Calculated properties

r²SCAN with HSE06 band edges run on β-Ga2O3(010)/Ni5Ga3 interface (remark: this method failed its lab check) finished: n-SBH = 0.91 eV, p-SBH = 3.27 eV
r²SCAN+rVV10 with HSE06 band edges run on orthorhombic Hf3AlN(010) contact on tetragonal Ba2TiSi2O8(100) (remark: this method failed a lab check: a barrier's change between two metals on one substrate) finished: n-SBH = 0.87 eV, p-SBH = 4.99 eV
r²SCAN+rVV10 with HSE06 band edges run on Ni(001) bonded to ZrO2(210) (polar orthorhombic hafnia structure) finished: n-SBH = 1.81 eV [observed: Ni on ZrO2: Schottky barrier for electrons 3.2 eV (ALD film on (100) Si, internal photoemission)]
r²SCAN+rVV10 with HSE06 band edges run on monolayer ZrSe2/Ti(10-10) (remark: the sheet didn't stay whole; this method failed a lab check: a barrier's change between two contacts, against spectra) finished: n-SBH = 0.561 eV, p-SBH = 0.482 eV
r²SCAN+rVV10 with HSE06 band edges run on face-centered cubic Ag(111) contact on trigonal HfS2(0001) (remark: this method failed a lab check: a barrier's change between two metals on one substrate) finished: n-SBH = 0.22 eV, p-SBH = 1.62 eV
r²SCAN+rVV10 with HSE06 band edges run on Ti(0001) on ZrO2(110) (polar orthorhombic hafnia structure) finished: n-SBH = 1.05 eV
r²SCAN with HSE06 band edges run on c-BN(001)/ZrRu interface (remark: this method failed its lab check) finished: n-SBH = 3.23 eV, p-SBH = 2.56 eV
r²SCAN with HSE06 band edges run on ZnO(10-10)/TiZn3 interface (remark: this method failed its lab check) finished: n-SBH = -0.42 eV, p-SBH = 2.92 eV
r²SCAN with HSE06 band edges run on ScRh3 on β-Ga2O3(100) (remark: this method failed its lab check) finished: n-SBH = 0.29 eV, p-SBH = 3.90 eV
r²SCAN with HSE06 band edges run on c-BN(001)/Ni2Si interface (remark: this method failed its lab check) finished: n-SBH = 3.82 eV, p-SBH = 1.96 eV
r²SCAN+rVV10 with HSE06 band edges run on Pm-3m Ni3Ge(100) on P21/c TaON(100) (remark: this method failed a lab check: a barrier's change between two metals on one substrate) finished: n-SBH = 0.29 eV, p-SBH = 2.79 eV
r²SCAN with HSE06 band edges run on ZnO(10-10)/Ti3Au interface (remark: this method failed its lab check) finished: n-SBH = -0.15 eV, p-SBH = 2.65 eV
r²SCAN with hybrid band edges run on amorphous AlLaO3–Si interface (remark: a learned potential made the glass; this method failed its lab check) finished: conduction band offset (AlLaO3 relative to Si) = 2.124 eV, valence band offset (Si relative to AlLaO3) = 2.901 eV [observed: the interface of Si with LaAlO3: valence band offset 3.2 eV (in size, film, XPS); the interface of Si with LaAlO3 (amorphous): conduction band offset 1.8 eV (LaAlO3's edge is the higher, film)]
r²SCAN+rVV10 with HSE06 band edges run on tetragonal BaNb4O6(001) contact on hexagonal WSe2(0001) (remark: this method failed a lab check: a barrier's change between two metals on one substrate) finished: n-SBH = 0.21 eV, p-SBH = 1.21 eV
r²SCAN+rVV10 with HSE06 band edges run on hexagonal TiB2(0001) contact on orthorhombic Ta3N5(001) (remark: this method failed a lab check: a barrier's change between two metals on one substrate) finished: n-SBH = 0.00 eV, p-SBH = 2.23 eV
r²SCAN with hybrid band edges run on amorphous Al0.9Mg0.1O0.88N0.38 on GaN (remark: a learned potential made the glass; this method failed a lab check: barrier for electrons) finished: conduction band offset (Al0.9Mg0.1O0.88N0.38 relative to GaN) = 2.047 eV